First-principles data

Compound  System  Theory  Remark  ¹⁷O Fermi contact term [MHz]  ¹⁷O hyperfine tensor eigenvalue closest to zero [MHz]  Oxygen-17 principal hyperfine parameter A of intermediate magnitude [MHz]  Oxygen-17 principal hyperfine parameter A of largest magnitude [MHz]
InGaZnO4 in the amorphous phase  O atom (neighbours Ga at 1.86 Å (which has 4 O), Ga at 1.88 Å (4 O), Zn at 2.00 Å (3 O); 3.09 Å from the defect) at an O vacancy holding one H (charge 0; as H on metal; the missing O was bonded to 1 Ga and 2 Zn; nearest metals Zn at 1.8 Å, Ga at 1.9 Å, Zn at 2.0 Å, Zn at 2.7 Å and Zn at 3.3 Å)  LAK on r2SCAN geometries  not checked against measurements; a learned potential made the glass; it may ionize in a larger cell; this form is never the stable one in HSE06  -34.1  -26.2  -26.4  -49.6